Compound	Method	Remark	Result
amorphous Al56Hf34Ti10 oxide	r²SCAN+rVV10	a learned potential made the glass	mean Born charge (Al) 2.97 e; mean Born charge (Hf) 4.76 e; mean Born charge (O) -2.17 e; mean Born charge (Ti) 4.52 e
a-Ge44Se44Te12	r²SCAN+rVV10	a learned potential made the glass	density 4.80 g/cm³
an amorphous solid of 30.0% Li2O, 70.0% GeO2 by moles	r²SCAN+rVV10	a learned potential made the glass; this method failed its lab check; its conductivities tend to be low	Allen-Feldman thermal conductivity (100 K) 0.423 W/(m K); Allen-Feldman thermal conductivity (150 K) 0.580 W/(m K); Allen-Feldman thermal conductivity (200 K) 0.684 W/(m K); Allen-Feldman thermal conductivity (250 K) 0.755 W/(m K); Allen-Feldman thermal conductivity (400 K) 0.868 W/(m K); Allen-Feldman thermal conductivity (500 K) 0.903 W/(m K)
a-Se39Te31As30	r²SCAN+rVV10	a learned potential made the glass	density 4.933 g/cm³; Young's modulus 17.534 GPa; mean coordination 2.340; mean bond length 2.543 Å; formation energy 0.031 eV/atom